sapphire (Al2O3), Ca_Al–C_Al, charge +1, spin 1/2, about C1 symmetry, nucleus: O with 2 Al at 1.80 to 1.83 Å and 1 Ca at 2.08 Å, with the most spin / HSE06 (remark: a lower, rearranged state exists) / ¹⁷O principal hyperfine coupling constant (smallest in magnitude): 27.3 MHz / principal component of A(¹⁷O) with the second-largest magnitude: 27.9 MHz / largest-magnitude principal value of the ¹⁷O hyperfine tensor: -290 MHz / core contribution to the ¹⁷O Fermi contact term: 87.8 MHz
4H-SiC, Ti_Si–Cl_C, 4H polytype, charge +1, spin 1, on the quasi-cubic site of C and the quasi-cubic site of Si, about Cs symmetry, nucleus: Si with 4 C at 1.87 to 1.90 Å, 4.8 Å from the atom with the most spin, mean of 2 alike / HSE06 (remark: the ground state is unsure) / spin density integrated over the atom's Voronoi cell: 0.018 electrons / site-projected net spin of s character (PAW sphere): 0.003 electrons / integrated p spin density inside the atomic PAW sphere: 0.003 electrons / N_d↑ − N_d↓ in the atom's PAW sphere: 0.003 electrons
α-cristobalite SiO2(101) with 4.9 single silanols per nm², band of the O-H stretch of weakly hydrogen-bonded OH bonded to Si (one mode per cell) at the reacting site before the step O-HfCl3* + H2 → O-HfHCl2* + HCl (earlier: HfCl4 binds at O-H and loses Cl as HCl), 1.6 nm² cell / rev-vdW-DF2 (remark: such values missed their lab check in r2SCAN+rVV10) / vibrational frequency in the harmonic approximation: 3648 cm^-1
Ba-substituted rocksalt MgO (4 Ba_Mg per 16-f.u. cell), SQS, no configurational averaging, zero stress, space group: P1, pseudocubic axes: a ≤ b ≤ c / PBEsol (remark: not checked against measurements; the rock-salt cell is probably only metastable; the rock-salt cell is partly reconstructed; includes local shifts around the defects) / average a-axis polar displacement of magnesium atoms: 0.074 Å / avg. Mg polar shift ∥ b: 0.258 Å / mean Mg polar displacement along the c axis: 0.202 Å / ionic polarization calculated from formal charges: 28.2 μC/cm²
monoclinic ZrO2, Ag_Zr center, N↑ − N↓ equivalent to 0 μB at q = -1 and 1 μB at q = -2 / DD-r2SCAN (remark: the host also self-traps holes; such values missed their lab check) / full width at half maximum of the emission band at 0 K for hole capture at charge -2: 0.50 eV
reduction [WO2F(OH)2(H2O)]⁻ + e⁻ → [WOF(OH)4]²⁻ in water / r2SCAN-D4/SMD//B3LYP-D4 with no outer waters and a literature proton hydration energy (remark: the same calculation in ωB97M-V/SMD missed its lab check; the method's mean absolute error on like measurements is 0.26 V) / standard half-cell reduction potential versus SHE: -1.66 V
HfSiO4 (space group I41/amd), Ti on Hf's site next to interstitial H, charge 0, C1 symmetry, local vibrational mode: the 2nd highest of 3, in a phonon gap / HSE06 at r2SCAN's lattice (remark: its lab check passed, but had no case like this) / vibrational frequency in the harmonic approximation: 797 cm^-1
Si–O bond-breaking reaction of HF with the gallium silicate cluster SiF3-OGa(OH)2(H2O) in water, 3 additional explicit H₂O, etchant at 1 mol L⁻¹, associative reaction path / ωB97M-V/C-PCM//B3LYP-D4 (remark: this method missed its lab check; the metal has fewer neighbors than in many solids, so may react far more easily than its film; the metal may hold too few waters; forms with a further bridge, which can be much lower, were left out) / overall free-energy barrier ΔG‡ (25 °C, largest climb from the reactants or any earlier minimum): 37.6 kJ/mol / log10 of the reaction rate per bond in 1/s from the Eyring equation at 25 °C with 1 M etchant: 6.2
Ti(CH3CH(CH3)O)4 adsorbed on Si-terminated C54-TiSi2(111) / detailed balance with unit sticking on rev-vdW-DF2 (remark: this method missed its lab check on binding energies) / lg(k_des/s⁻¹) at T = 200 °C: 1.3 / lg(k_des/s⁻¹) at T = 300 °C: 4.7 / lg(k_des/s⁻¹) at T = 400 °C: 7.0
AlN, Ge_Al–C_N, charge +1, spin 1/2, about Cs symmetry, nucleus: N with 4 Al at 1.86 to 1.91 Å, 3.15 Å from the atom with the most spin, mean of 2 alike / HSE06 (remark: the sign means little, as η is near 1) / ¹⁴N nuclear quadrupole coupling constant: 0.16 MHz / η_Q: 0.99
the gas-phase dissociation GaCpMe2⁻ → GaCpMe⁻ (rearranged) + CH3 / ωB97M-V//ωB97X-D3(BJ) (remark: not checked against measurements) / ΔE of dissociation at 0 K: 1.55 eV
Mo diffusion along the Σ3 (111)[1-10] symmetric tilt grain boundary in fcc Ir / PBEsol (remark: the same calculation in r2SCAN missed its lab check) / Q ∥ [1-10] (incl. any defect formation): 4.19 eV / Q ∥ [11-2] (incl. any defect formation): 4.19 eV / change in diffusion activation energy from bulk to boundary (direction of lowest activation energy): -0.77 eV / Q_gb,min − Q_bulk + E_seg: -0.85 eV
a-GaZnO (Ga:Zn = 5:1), O atom (neighbours Ga at 1.89 Å (which has 5 O), Ga at 1.92 Å (5 O), Ga at 2.04 Å (5 O)), defect-free, melt-quenched sample 7, broadened by 1 eV, energy scale aligned to the experimental peak of ZnO / r2SCAN with a full core hole (remark: not checked against measurements; a learned potential made the glass) / σ_peak (O K-edge absorption, 1st of 2 peaks): 1.34 Mb / O K-edge XAS peak cross-section (peak 2 of 2): 0.84 Mb
2H-MoS2, Ru_Mo center / HSE06 (remark: less sure for a partly filled d or f shell; a lower state may be missing) / E_c − ε(0/−1): 0.15 eV
beta-Ga2O3, Fe_Ga–F_O, charge 0, spin 2, on the O site with 3 Ga at a mean 1.91 Å and the Ga site with 6 O at a mean 2.00 Å, about C1 symmetry, nucleus: Fe with 5 O at 1.98 to 2.19 Å and 1 F at 2.26 Å, part of the defect and with the most spin / HSE06 (remark: transition-metal guests' couplings missed their lab check; the orbital term is left out, and may be large) / ⁵⁷Fe hyperfine coupling constant A_1 (principal values A_1, A_2, A_3 in order of increasing magnitude): -7.67 MHz / principal component of the ⁵⁷Fe hyperfine tensor (second largest in magnitude): -23.8 MHz / principal ⁵⁷Fe hyperfine coupling constant of largest magnitude: -27.0 MHz / core-polarization contribution to the ⁵⁷Fe isotropic hyperfine coupling constant: -31.2 MHz
TaSi2 (space group P6222), dissolved Fe, rich limits set by the pure elements or spontaneous vacancies, ignoring other compounds / PBEsol on r2SCAN geometries (remark: not checked against measurements) / equilibrium activation energy for diffusion by the interstitial mechanism, relative to its most stable site (Ta-rich limit): 3.64 eV / equilibrium activation energy for diffusion by the interstitial mechanism, relative to its most stable site (Si-rich limit): 4.27 eV